Simulation summary

PBEsol run on Rb₂SeCl₃I₃ (space group R3m) finished: volume = 35 Å³/atom
PBE+D3(BJ) run on NaBBr4 (space group Cmcm) finished: volume = 28 Å³/atom